We ran r²SCAN+rVV10 on the reaction N-H* + Hf(NMe2)4 → N-Hf(NMe2)3* + HNMe2 (Hf(NMe2)4 = tetrakis(dimethylamido)hafnium) on a-Si3N4 with 4.3 F/nm² and 4.3 NH/nm² (1.16 nm² cell) (remark: crowded by its periodic images; one patch of a glass that a learned potential made; the slab has a lower form) and found that its partial charge of the reacting H atom at the transition state from Bader analysis is 0.47 e and its partial charge of the reacting Hf atom at the transition state from Bader analysis is 2.44 e.

We ran TASK on a stack of amorphous SiO2 on rutile SnO2(101) (interface 1) (remark: one small model of the interface; the same calculation in HSE06 missed its lab check) and found that its valence band offset (VBM of rutile SnO2 less that of amorphous SiO2) is -0.11 eV and its conduction band offset (CBM of amorphous SiO2 less that of rutile SnO2) is 5.91 eV.

We ran LAK on r²SCAN geometries on an In atom (bonded to 5 O; to 6 O without the defect; 2.23 Å from the defect) at an O vacancy (charge +2; the missing O was bonded to 1 In and 3 Zn; nearest metals Zn at 2.1 Å, In at 2.2 Å, Zn at 2.7 Å, Zn at 2.8 Å and Ga at 3.3 Å) in low-density non-crystalline InGaZnO4 (mass density 5.53 g/cm³) (remark: such values missed their lab check, which had only other elements; a learned potential made the glass) and found that its ¹¹⁵In nuclear quadrupole coupling constant (C_Q) is -226 MHz.

When loss of one F atom from adsorbed AlF2 to the surface, forming AlF* and F*, on Al-terminated Al3Ta(110) is calculated with harmonic transition-state theory on optB88-vdW//rev-vdW-DF2 (remark: the same calculation in rev-vdW-DF2 missed its lab check on barriers), the log10(kf/s⁻¹) at 200 °C is 6.1, the log10(kf/s⁻¹) at 300 °C is 7.3, the log10(kf/s⁻¹) at 400 °C is 8.2 and the log10 of the reverse rate coefficient in s⁻¹ per surface site at 300 °C, for unit coverages of the reacting species is 12.8.

We ran r²SCAN on r²SCAN+rVV10 geometries on an m-HfO2 (-111) slab in vacuum (P21/c, 6 cation layers) (bare, doped with 1 Si for Hf per 44 Å² cell, dopants in the second cation layer) (remark: not checked against measurements) and found that its solution energy with α-cristobalite consumed and monoclinic HfO2 released is 2.163 eV per Si and its change in the vacuum level difference across the slab relative to the undoped slab (surface closer to the dopants minus surface farther away) is -0.10 eV.

When a stack of α-In2Se3-type Ga2Se3 (fourfold side down), α-In2Se3-type Ga2Se3 (fourfold side up) and α-In2Se3-type Ga2Se3 (fourfold side up) (bottom to top) in AbBcA BaCcB CbAaC stacking (sites lettered from the bottom, anions in capitals) is calculated with HSE06 on r²SCAN+rVV10 geometries (remark: not checked against measurements), the calculated VBM–CBM gap is 0.6 eV.

When gaseous GaMe3(NCMe) (name: (acetonitrile)trimethylgallium) is calculated with binary-encounter-Bethe (BEB) theory on Hartree-Fock orbitals with an ωB97M-V threshold (remark: not checked against measurements), the total electron-impact ionization cross section at 70 eV is 18.9 Å², the total electron-impact ionization cross section at 100 eV is 18.3 Å², the total electron-impact ionization cross section at 200 eV is 14.6 Å², the total electron-impact ionization cross section at 500 eV is 8.75 Å² and the total electron-impact ionization cross section at 1000 eV is 5.38 Å².

We ran r²SCAN on Cu substituting for Ni at the Σ5 (310)[001] symmetric tilt grain boundary in CsCl-type NiAl (3.86 solute atoms per nm²) and found that its nearest-neighbour Cu–Ni spacing (minimum) is 2.37 angstrom, its nearest-neighbour Cu–Al spacing (minimum) is 2.51 angstrom, its nearest-neighbour Cu–Cu spacing (minimum) is 2.86 angstrom and its additional expansion perpendicular to the boundary plane vs. the clean boundary is 0.04 angstrom.

When an O atom (neighbours Ga at 1.82 Å (which has 3 O), Zn at 1.89 Å (5 O), Zn at 1.93 Å (4 O); 2.41 Å from the defect) at an O vacancy (charge +1; the missing O was bonded to 1 In, 2 Ga and 1 Zn; nearest metals Ga at 1.8 Å, In at 1.9 Å, Ga at 2.1 Å, Zn at 2.5 Å and Zn at 3.5 Å) in amorphous In-Ga-Zn oxide (In:Ga:Zn = 1:2:1) is calculated with r²SCAN (remark: not checked against measurements; a learned potential made the glass; this form is never the stable one in HSE06), the oxygen-17 isotropic hyperfine coupling (HFC) is -34.3 MHz, the ¹⁷O hyperfine coupling Axx (smallest-magnitude principal value) is -23.3 MHz, the intermediate-magnitude principal component of the oxygen-17 hyperfine interaction is -23.7 MHz and the largest-magnitude ¹⁷O A-tensor principal component is -55.9 MHz.

When an O atom (bonded to 1 Ga and 2 Zn at 1.85 to 1.99 Å) in In-Ga-Zn oxide (amorphous, 5:1:6 metal atomic ratio) (defect-free, quenched sample 2) is calculated with r²SCAN with semicore states (remark: such values missed their lab check; a learned potential made the glass; the sign means little, as η is near 1), the C_Q (e²qQ/h) of ¹⁷O is 2.28 MHz.

When a C atom (bonded to H, C and S; C-C 1.36 Å, C-S 1.71 Å) of intact adsorbed thiophene on bare α-Al2O3(0001) (coverage 0.73 per nm²) is calculated with HSE06 ΔSCF on r²SCAN+rVV10 geometries (remark: not checked against measurements), the core-level C 1s binding-energy shift (relative to C bonded to H, C and S in gaseous thiophene) is 0.06 eV.

We ran HSE on the nitrogen self-interstitial (N_i) in wurtzite aluminum nitride (charge -2, spin 1/2, about Cs symmetry, nucleus: Al with 5 N at 1.90 to 1.99 Å, 1.9 Å from the atom with the most spin, mean of 2 alike) (remark: this charge is never the stable one; the isotropic part lacks core polarization) and found that its isotropic ²⁷Al HFCC is -35.1 MHz and its ²⁷Al anisotropic hyperfine constant b (A∥ = a + 2b) is 2.09 MHz.